Simulation summary

formula & space group & case & theory & result \\
\hline
LaYAuSi₃ & Fmmm & neutral Vac_Y, simulation box of 24 atoms & r²SCAN & average DOS within approximately ±0.4 eV of the Fermi level 0.356 states/eV per atom \\
Ti₈PbO₉ & R3m & two widely spaced dopants & r²SCAN & average DOS within approximately ±0.4 eV of the Fermi level 0.320 states/eV per atom; E_int of the pair (< 0 for attraction) -0.356 eV \\
Mn₂FePdNi₂ & P4mm & - & r²SCAN & average DOS within approximately ±0.4 eV of the Fermi level 0.499 states/eV per atom; spin polarization P close to the Fermi level -46.05 %; maximum atom-resolved spin moment 3.973 μ_B \\
Cr3Al & Pm-3n & In substituting for Al, 12.5% In & SCAN & average DOS within approximately ±0.4 eV of the Fermi level 0.664 states/eV per atom \\
ordered Hf₀.₅Zr₁.₅AlC & P3m1 & - & LAK & average DOS within approximately ±0.4 eV of the Fermi level 0.304 states/eV per atom \\
CoAg & P3̄m1 & Fe_Co (3-fold site), with 6.25% iron & OFR2 & average DOS within approximately ±0.4 eV of the Fermi level 0.754 states/eV per atom; maximum atom-resolved spin moment 2.817 μ_B \\
SrCo₂Ga₃ & Cmcm & neutral Coᵢ, simulation box of 24 atoms & optB88-vdW & average DOS within approximately ±0.4 eV of the Fermi level 0.788 states/eV per atom; spin polarization P close to the Fermi level -11.77 %; total spin moment per cell 1.977 μ_B; maximum atom-resolved spin moment 1.160 μ_B \\
CaNi₄Au₈ & C2/m & Ga_Au (14-fold site), 1 of 16 replaced & r²SCAN & average DOS within approximately ±0.4 eV of the Fermi level 0.700 states/eV per atom \\
HfTiC2 & R3m & B substituting for C (site 7 of 8), 4.17% B & r²SCAN+rVV10 & average DOS within approximately ±0.4 eV of the Fermi level 0.156 states/eV per atom \\
IrCo₆Ni & P6̄m2 & neutral Vac_Co (site 1 of 2), simulation box of 24 atoms & optB88-vdW & average DOS within approximately ±0.4 eV of the Fermi level 1.234 states/eV per atom; spin polarization P close to the Fermi level -33.19 %; total spin moment per cell 30.37 μ_B; maximum atom-resolved spin moment 1.702 μ_B \\
Ti₈AlC₄ & I4/m & - & r²SCAN & average DOS within approximately ±0.4 eV of the Fermi level 0.564 states/eV per atom \\
Sr₂CeIrO₆ & P2₁/c & neutral Vac_Ce, simulation box of 40 atoms & r²SCAN & average DOS within approximately ±0.4 eV of the Fermi level 0.207 states/eV per atom; spin polarization P close to the Fermi level -91.61 %; total spin moment per cell 8 μ_B; maximum atom-resolved spin moment 1.161 μ_B \\